Simulation summary

With PBEsol on r²SCAN geometries, we obtain for Fe diffusing by the vacancy mechanism in MoN (space group Pnma) (Mo-site substitution plus Mo vacancy, b < c < a cell convention) (remark: the same calculation in r2SCAN missed its lab check; the perfect host can distort, which makes this less sure) an extrinsic diffusion activation energy (fixed vacancy concentration) of 2.44 eV.
With PBEsol on r²SCAN geometries, we obtain for Ta diffusing by the vacancy mechanism in Mo2C (space group Pbcn) (on the Mo site, paired with a V_Mo, axes a < c < b) (remark: the same calculation in r2SCAN missed its lab check) an extrinsic diffusion activation energy (fixed vacancy concentration) of 2.74 eV.
Calculations on Au diffusing by the vacancy mechanism in NbSi2 (space group P6222) (substitutional on the Nb site, paired with V_Nb) with optB86b-vdW on r²SCAN geometries (remark: the same calculation in r2SCAN missed its lab check; an upper bound) yield an extrinsic diffusion activation energy (fixed vacancy concentration) of 4.61 eV.
With RPBE on r²SCAN geometries, we obtain for Zn migration by the vacancy mechanism in Ru2Al3 (space group I4/mmm) (on Al's site, paired with a vacancy of Al) (remark: the same calculation in r2SCAN missed its lab check; an upper bound) an extrinsic diffusion activation energy (fixed vacancy concentration) of 0.79 eV.